When the recoil ejection of Cl from the surface of initially bare TiN(100), then modified (added Cl: 5.6 per nm²) (kick along the outward normal to the Cl atom, which has 1 Cl-Ti bond to the surface and is outermost, 0.71 nm² cell at 0 K, one trajectory after a recoil of 4.23 eV) is calculated with r2SCAN molecular dynamics, the force pulling the Cl back (at 12.9 fs) is 2.40 eV/Å, the force pulling the Cl back (at 24.48 fs) is 2.03 eV/Å, the force pulling the Cl back (at 40.99 fs) is 1.39 eV/Å, the force pulling the Cl back (at 60.64 fs) is 0.74 eV/Å and the force pulling the Cl back (at 88.71 fs) is 0.21 eV/Å. We ran r2SCAN molecular dynamics on the recoil ejection of Cl from the surface of Si(111), with one Cl on each top Si atom (kick 25° from the outward normal at a random open azimuth to the Cl atom, which has 1 Cl-Si bond to the surface and is outermost, 1.15 nm² cell at 0 K, one trajectory after a recoil of 5.496 eV) and found that its force pulling the Cl back (at 11.62 fs) is 2.79 eV/Å, its force pulling the Cl back (at 23.69 fs) is 2.23 eV/Å, its force pulling the Cl back (at 41.23 fs) is 1.51 eV/Å, its force pulling the Cl back (at 63.87 fs) is 0.41 eV/Å, its force pulling the Cl back (at 89.97 fs) is 0.12 eV/Å and its force pulling the Cl back (at 117.18 fs) is 0.07 eV/Å.